rock-salt InAs by r2SCAN => bulk modulus 72 GPa [measured: bulk modulus 40.6 GPa (6-coordinate, high-pressure phase)]
Y$_{8}$PtIn$_{2}$ in C2/m, monoclinic by r2SCAN => width of hyperbolic range 0.00 eV, mean interband ε2 from 800 to 2500 nm 36
HfTiFe2Ir2Ga2 in P-4m2 by r2SCAN => elastic constant (C11) 391 GPa, elastic constant (C12) 125 GPa, elastic constant (C13) 156 GPa, elastic constant (C33) 363 GPa, elastic constant (C44) 134 GPa, elastic constant (C66) 106 GPa
Tl2HgMnCl6 in C2/m by r2SCAN+U+rVV10 shifted to the HSE06 gap => computed onset above band gap 0.81 eV, onset of direct absorption at 10 per μm 3.61 eV, direct absorption at 589 nm 0.00 per μm, efficiency of an ideal solar cell 0.5 μm thick by direct absorption 4.3 %
TiPt2Ga2 in Pmmn by r2SCAN => electrons per atom (filled shells, Ga 4p) 2.2, band centre from the Fermi level (filled shells, Ga 4p) -3.77 eV
SrAlRuO6 in P312 by r2SCAN => energy above hull 114 meV/atom, cohesive energy 5.22 eV/atom, density 4.43 g/cm³
Cu$_{2}$HfTeSe$_{2}$ in C2/m, monoclinic by r2SCAN => field gradient Vzz (Hf) -11.5 ×10²¹ V/m², field gradient's asymmetry (Hf) 0.65, quadrupole coupling size (Hf) 936 MHz, highest NQR line (Hf) 192 MHz, field gradient Vzz (Te) -11.1 ×10²¹ V/m², field gradient's asymmetry (Te) 0.43
Sr$_{2}$PdPt$_{2}$ in C2/c, monoclinic by r2SCAN => states at the Fermi level per eV per atom of its element (Sr 4d) 0.26, states at the Fermi level per eV per atom of its element (Pd 4d) 0.25, states at the Fermi level per eV per atom of its element (Pt 5d) 0.24
Sc$_{2}$Zn$_{3}$Al$_{3}$ in Amm2, orthorhombic by r2SCAN => electrons per atom (filled shells, Sc 3d) 2.3, band centre from the Fermi level (filled shells, Sc 3d) -1.78 eV, electrons per atom (filled shells, Zn 3d) 9.9, band centre from the Fermi level (filled shells, Zn 3d) -7.50 eV, electrons per atom (filled shells, Al 3p) 2.6, band centre from the Fermi level (filled shells, Al 3p) -3.44 eV
Mn$_{3}$Si$_{5}$ in P$\bar{4}$n2, tetragonal by r2SCAN => computed band gap 0.0 eV
Li$_{3}$Y$_{2}$PuS$_{6}$ in C2/m, monoclinic by r2SCAN => nearest neighbours (Li–S) 2.69 Å, nearest neighbours (Y–S) 2.74 Å, nearest neighbours (Pu–S) 2.78 Å
LiSO$_{3}$Cl in C2/m, monoclinic by r2SCAN+rVV10 => hole density of states mass 6.2 m_e, effective density of valence states at 300 K 3.8e+20 per cm³, distance to the next valence band 0.01 eV